rutile germanium(IV) oxide (No. 136), arsenic incorporated on the germanium sublattice paired with arsenic incorporated on the germanium sublattice, charge 0, atom: As with 6 O at 1.77 to 1.89 Å, part of the defect by r²SCAN -> ground-state Bader charge of As 2.79 e
A-type lanthanum sesquioxide, silicon incorporated on the lanthanum sublattice paired with germanium incorporated on the lanthanum sublattice, ground-state structure at each charge state q by DD-r2SCAN (remark: not checked against measurements) -> defect relaxation volume for q = 0 -7.9 Å3, strain derivative of the formation energy in charge state 0 under tensile biaxial strain in the (001) plane 389 meV/%, strain derivative of the defect formation energy for uniaxial stress along [100] (tensile strain positive), charge state 0, minimum over defect orientations 42 meV/%, highest slope of formation energy vs. tensile strain among defect orientations, uniaxial stress along [100], charge 0 91 meV/%
diamond cubic Si (Fd-3m), Zn on Si's site next to interstitial Co, charge 0, spin 1/2, about Cs symmetry, nucleus: Si with 3 Si at 2.33 to 2.37 Å, 1 Zn at 2.44 Å and 1 Co at 2.64 Å, 2.64 Å from the atom with the most spin, mean of 2 alike by PBEsol on HSE06 geometries (remark: the ground state is unsure; may be spin-contaminated; the isotropic part lacks core polarization) -> Si-29 contact hyperfine constant -45.3 MHz, axial component b of the ²⁹Si hyperfine tensor (A∥ = a + 2b) -6.91 MHz
α-cristobalite SiO2(101) with 4.9 single silanols per nm², band of the Mo-O stretch of OH bonded to Mo (one mode per cell) at the reacting site before the step O-MoCl3(OH)* + H2O → O-MoCl2(OH)2* + HCl (earlier: MoCl5 binds at O-H and loses Cl as HCl, then H2O replaces the grafted group's Cl with OH, releasing HCl), 1.6 nm² cell by GGA-PBEsol (remark: such values missed their lab check in r2SCAN+rVV10; less sure, as it couples to atoms that were held) -> band position (harmonic approximation) 733 1/cm
gas-phase reaction SiCl(CH3)3 + SiH3OSiOSiH3 → Si(CH3)3(SiCl(OSiH3)2), second reactant: a molecular model of a twofold Si, which is a silylene; surface modeled: silica by ωB97M-V//ωB97X-D3(BJ) (remark: not checked against measurements) -> Gibbs free energy of reaction at 300 °C and 1 bar -25.8 kJ/mol, Gibbs free energy of reaction at 400 °C and 1 bar -8.5 kJ/mol
amorphous InGaZnO4 (cooled at 3 K/ps), O atom (neighbours Zn at 1.96 Å (which has 4 O), In at 2.10 Å (6 O), Zn at 2.14 Å (4 O), In at 2.20 Å (5 O)), defect-free, quenched sample 6, 1 eV broadening, energy scale calibrated to ZnO's measured peak by LAK with a full core hole on r2SCAN geometries (remark: such values missed their lab check; a learned potential made the glass) -> O K-edge absorption onset at a cross section of 0.25 Mb 531.82 eV, normalized first moment of the O K-edge XAS spectrum over 528–548 eV 538.29 eV, energy position of peak 1 of 3 in the O K-edge X-ray absorption near-edge structure 533.3 eV, O K-edge photoabsorption peak location (no. 2 of 3) 537.3 eV, oxygen K-edge NEXAFS peak position (3rd peak out of 3) 544.5 eV
diamond(100)-(2×1), with one H on each dimer atom, after replacing 11.9 H per nm² by Cl, A = 1.01 nm² per surface cell by RPBE//r2SCAN+rVV10 (remark: r2SCAN+rVV10 missed its lab check on level shifts) -> ΔE<sub>vac</sub> vs. the unmodified surface (referenced to the potential deep in the slab) 2.29 eV
trisilylamine adsorbed on bare wurtzite ZnO(10-10), coverage 0.75 per nm², reacted: split into Si3NH7 (on O) and 2 × H (on Zn), 2 Si-H bonds opened by rev-vdW-DF2//r2SCAN+rVV10 (remark: not checked against measurements; other products may be lower) -> E<sub>ads</sub> for reactive adsorption from the gas phase (negative if exothermic) -3.22 eV
(110) surface of germanium with one H atop every top-layer Ge atom, etch step (*Ge)(*GeH)GeI2 + I2(g) → (*Ge)GeI3 + *GeHI (I2 breaking the Ge-Ge chain bond; once the site has reacted with 1 HI), A = 1.36 nm² per surface cell by r2SCAN+rVV10 (remark: not checked against measurements; other bonds change too) -> reaction energy from the separated reactants to the product -1.43 eV
wurtzite aluminium nitride (No. 186), yttrium incorporated on the aluminum sublattice paired with gallium incorporated on the aluminum sublattice, charge +1, spin 1/2, about C1 symmetry, nucleus: Y with 5 N at 2.14 to 2.85 Å, part of the defect, 2.2 Å from the atom with the most spin by HSE (remark: the isotropic part lacks core polarization) -> A<sub>iso</sub>(⁸⁹Y) -16.9 MHz, anisotropic ⁸⁹Y hyperfine parameter b (A∥ = a + 2b) -13.4 MHz
one Ta adatom at the A step of Re(0001), the step with a square microfacet by transition-state theory on PBEsol with r2SCAN+rVV10's prefactor (remark: the same calculation in r2SCAN+rVV10 missed its lab check on barriers) -> jump rate per path over the step edge to the lower terrace at 25 °C 2.2e-07 s⁻¹, jump rate per path over the step edge to the lower terrace at 100 °C 0.0014 s⁻¹, jump rate per path over the step edge to the lower terrace at 250 °C 32 s⁻¹, jump rate per path over the step edge to the lower terrace at 400 °C 8400 s⁻¹
substitutional germanium on an titanium site in a-Ti<sub>42</sub>Si<sub>8</sub>N<sub>50</sub>, averaged over the different sites by RPBE on r2SCAN geometries (remark: not checked against measurements; a learned potential made the glass) -> substitutional formation energy referenced to bulk Ge and bulk Ti 3.68 eV
the reaction Mo(CH2CHCH2)Cp(CO)2* + O* → MoCp(CO)2* + CH2CH(CH2)O* on Mo(111) by optB88-vdW//rev-vdW-DF2 (remark: the same calculation in rev-vdW-DF2 missed its lab check; a lower path, on which other bonds change too, may exist; the barrier may be far too high, as the path may not begin at the reactant's lowest pose; only an estimate, as no saddle converged) -> ΔE‡ from the separately adsorbed reactants 1.31 eV
gaseous InH3(NMe3), name: trihydrido(trimethylamine)indium by binary-encounter-Bethe (BEB) theory on G0W0 levels//ωB97X-D3(BJ) (remark: not checked against measurements) -> E(σ<sub>max</sub>) for electron-impact ionization 74 eV
gold (No. 225), vacancy-assisted cobalt migration, on the Au sublattice, in a pair with one Au vacancy by optB86b-vdW on r2SCAN geometries (remark: the same calculation in r2SCAN missed its lab check on differences between solutes) -> E<sub>a</sub> for diffusion, equilibrium c<sub>v</sub> 1.37 eV, extrinsic diffusion activation energy (fixed vacancy concentration) 0.76 eV
Si–Si oxidation reaction between the HO<sub>2</sub>⁻ anion and the Si(SiH<sub>3</sub>)F<sub>2</sub>–SiH<sub>3</sub> molecular cluster model of silicon in water, microsolvated by 2 additional H2O, c(etchant) = 1 mol/L, oxidation in multiple steps by PBE0-D3(BJ)/SMD//B3LYP-D4 (remark: this method missed its lab check) -> complexation free energy at 25 °C (reactant complex minus separated reactants) 27.2 kJ/mol, ΔG(INT) vs. separated reactants (adduct, 25 °C) -36.4 kJ/mol, ΔG(TS2) vs. separated reactants (Si–O formation, Si–Si and O–O scission, H transfer, 25 °C) -23.1 kJ/mol, ΔG of the product complex vs. separated reactants (25 °C) -561.6 kJ/mol
single Ag atom adsorbed on Al(111) at a biaxial strain of −3% by RPBE (remark: the same calculation in r2SCAN+rVV10 missed its lab check on metal adatoms) -> adatom adsorption energy E<sub>ads</sub> (gas-phase atom as zero, negative if bound) -1.629 eV
clean RuO<sub>2</sub>(110) surface, ordered monolayer of the sulfonic acid C4H10O3S (R-SO3H → RSO3* + H*, R = butyl, H* on a surface anion), Γ = 3.4 molecules nm⁻², 2/cell by BEEF-vdW on rev-vdW-DF2 geometries (remark: this kind of calculation missed its lab check; r2SCAN+rVV10's magnetism here may be an artefact; such changes were mostly too negative; without spin, though the layer may be magnetic) -> work function shift ΔΦ on coating 0.15 eV
aqueous-phase attack of the HF<sub>2</sub>⁻ ion that cleaves the Si–N bond of Si(NHSiH<sub>3</sub>)(OH)<sub>2</sub>-NHSiH<sub>3</sub> (a cluster representing silicon nitride), extra explicit H2O: 3, etchant: 1 M, path: second alternative to the lowest found, mechanism: associative by ωB97M-V/C-PCM//B3LYP-D4 (remark: this method missed its lab check; ωB97M-V's Si-N barriers are far below those from measured etch rates) -> Gibbs free energy barrier at 25 °C (largest rise from the reactants or any preceding minimum) 57.6 kJ/mol
clean Ru(0001), band of the Co-C stretch of CH bonded to two C and Co (mixed with the skeletal bend at CH bonded to two C and Co; one mode per cell) at the reacting site after the step CoCp(CO)2 → Co(C5H5)(CO)* + CO*, A<sub>cell</sub> = 1.0 nm² by r2SCAN+rVV10 (remark: not checked against measurements; the product may have lower forms) -> IR intensity per cell from the dynamic dipole normal to the surface 0.0 km/mol
non-crystalline In-Ga oxide of metal composition In:Ga = 1:2, O atom (bonded to 2 In and 1 Ga; 2.67 Å from the defect) at interstitial H (charge -1; as a hydroxyl; nearest metals Ga at 2.5 Å, In at 2.6 Å, Ga at 2.8 Å, In at 2.9 Å and Ga at 2.9 Å) by HSE06 on r2SCAN geometries (remark: such values missed their lab check; a learned potential made the glass; metals trap two of the electrons, and in HSE06 such forms are almost never as stable as charge +1; includes a lasting rearrangement of the glass) -> C_Q(¹⁷O) 5.01 MHz
anatase TiO<sub>2</sub> (I41/amd) containing 1.8×10²¹ cm⁻³ substitutional Sb on Ti sites (6.25% site fraction), periodic dopants in the neutral charge state, lattice vectors of the r2SCAN-relaxed undoped host, spin-orbit effects omitted by TASK on r2SCAN geometries (remark: the same calculation in HSE06 missed its lab check; the Fermi level is uncertain) -> Fermi level position above the VBM 3.669 eV
hydroxylated monoclinic HfO2(-111), with 2.3 terminal OH and 2.3 bridging OH per nm², Zr atom (in C9H17N2Zr; bonded to 2 N and 5 C, and to 2 O of the surface) of the adsorbed product of the step O-H* + ZrCp(NMe2)3 → O-Zr(C5H5)(NMe2)2* + HNMe2, coverage 0.76 per nm² by r2SCAN on r2SCAN+rVV10 geometries (remark: the product may have lower forms) -> Bader charge on Zr in the ground state 2.36 e, q<sub>Bader</sub>(Zr) with the core hole (hole charge included) 2.24 e, Bader electrons gained by the adsorbate upon core-hole creation (overestimates the charge transfer) 0.38
GaAs(110) with every top-layer Ga capped by one OH group and every top-layer As capped by one H, recoil ejection of AsH from the surface, T = 0 K, supercell area 1.35 nm², one trajectory following a 8.669 eV outward normal recoil of the whole AsH species, with its As atom 2.08 Å deeper than the topmost atom and 3 As–Ga bonds to the surface by r2SCAN molecular dynamics -> AsH displacement along the outward normal at t = 120.49 fs 3.51 angstrom, AsH displacement along the outward normal at t = 151.02 fs 4.01 angstrom, AsH displacement along the outward normal at t = 182.52 fs 4.52 angstrom
surface reaction H<sub>2</sub>(ad) → 2 H(ad) on Rh(211) with coadsorbed acetylacetonate (acac) at 2.2 nm⁻², 1.78 nm² cell, acac: acetylacetonate by r2SCAN+rVV10//rev-vdW-DF2 (remark: the same calculation in rev-vdW-DF2 missed its lab check on clean surfaces' barriers; the slab's lower magnetic state isn't used) -> reverse reaction barrier with respect to separately adsorbed products 0.75 eV, saddle-point energy with respect to the gaseous reactant -0.30 eV
Ti2AlN (P63/mmc), O migration by the interstitial mechanism, in the fastest direction, within the (001) plane by PBEsol + harmonic transition-state theory on rescaled r2SCAN geometries and vibrations (remark: not checked against measurements; one saddle of the network is mostly a move of host atoms, with an assumed prefactor) -> log10 of the diffusion coefficient in m²/s at 100 °C -27.6, log10 of the diffusion coefficient in m²/s at 400 °C -17.9, log10 of the diffusion coefficient in m²/s at 800 °C -13.3, activation energy for diffusion from the Arrhenius slope at 400 °C 1.61 eV, log10 of the diffusion pre-exponential factor D<sub>0</sub> (m²/s) at 400 °C -5.8
MgO (Fm-3m), F on O's site next to Ti on Mg's site, charge +1, spin 1, about C4v symmetry, nucleus: O with 6 Mg at 2.08 to 2.15 Å, 3.62 Å from the atom with the most spin, mean of 4 alike by r2SCAN on HSE06 geometries -> oxygen-17 quadrupole coupling constant (QCC) 0.35 MHz, atomic spin population (Voronoi partitioning) 0.002 electrons
RuCl2(CO)3 adsorbed on Ru-precovered (22.3 nm⁻²) Al-terminated RuAl(100), lateral cell area: 1.07 nm² by rev-vdW-DF2 (remark: the layer rearranges into a lower form than its reference; an adsorbed state may be short-lived; it may split as it lands; the layer has a lower arrangement that the search missed; the layer is metastable) -> q<sub>Bader</sub>(ads) -1.34 e, ΔΦ (after minus before adsorption) 0.50 eV, ω<sub>max</sub> of the adsorbate (harmonic) 2006 1/cm
bare (0001) face of beta-Si<sub>3</sub>N<sub>4</sub>, Mo atom (in C5MoO5; bonded to 5 C, and to N and Si of the surface) of reacted Mo(CO)6 (split into C5MoO5 (on N and Si) and CO (on N and Si)), adsorbed at a surface density of 0.67 × 10¹⁴ per cm² by PBEsol ΔSCF on r2SCAN+rVV10 geometries (remark: not checked against measurements; the surface is metastable, as it has a lower form; other products may be lower; less sure for a transition metal in a compound) -> Mo 3d5/2 chemical shift relative to Mo bonded to 6 C in gas-phase hexacarbonylmolybdenum(0) -0.95 eV
amorphous-phase In<sub>2</sub>O<sub>3</sub>, O atom (bonded to 3 In; 3.01 Å from the defect) at an O vacancy holding one H (charge -1; as H on metal; the missing O was bonded to 3 In; nearest metals In at 1.7 Å, In at 1.9 Å, In at 2.2 Å, In at 3.3 Å and In at 3.7 Å) by r²SCAN (remark: not checked against measurements; a learned potential made the glass; the structure isn't a minimum in HSE06; it may ionize in a larger cell; metals trap two of the electrons, and in HSE06 such forms are almost never as stable as charge +1; without the cell's charged background, about 0.2 eV higher per unit of positive charge; with the core hole its sign may differ) -> initial-state chemical shift of the O 1s binding energy from its mean in the defect-free film -0.34 eV, initial-state ΔBE(O 1s) vs. the same atom without the defect -0.10 eV
the aqueous cleavage of the Zr-O bond of ZrF3-OZr(OH)3 (a cluster model of ZrO2) by H2O2 (keeping its O-O bond), 3 further explicit waters, etchant at 1 mol/L, a path on which the metal first binds the new group by ωB97M-V/SMD//B3LYP-D4 (remark: this method missed its lab check; the change with temperature is unreliable; the metal has fewer neighbors than in many solids, so may react far more easily than its film; the metal may hold too few waters; ωB97M-V's barriers on metals are below measured ones; forms with a further bridge, which can be much lower, were left out) -> Gibbs free energy barrier at 80 °C (largest rise from the reactants or any preceding minimum) 57.5 kJ/mol, log₁₀(k<sub>TST</sub>/s⁻¹) per bond (80 °C, [etchant] = 1 M) 4.4
BaZrO<sub>3</sub>-based perovskite alloy with 1 Nb on the Zr sublattice and 1 N on the O sublattice per 8 formula units, stress-free P4 cell, most stable ordering found, pseudocubic frame with a ≤ b ≤ c, single-domain state at 0 K, strain held fixed by LDA (remark: the same calculation in r2SCAN+rVV10 missed its lab check) -> avg. static dielectric constant κ 56.4, static k-value in the a direction 61.9, static dielectric tensor component ε<sub>bb</sub> 61.9, total (ionic + electronic) dielectric constant in the c direction 45.4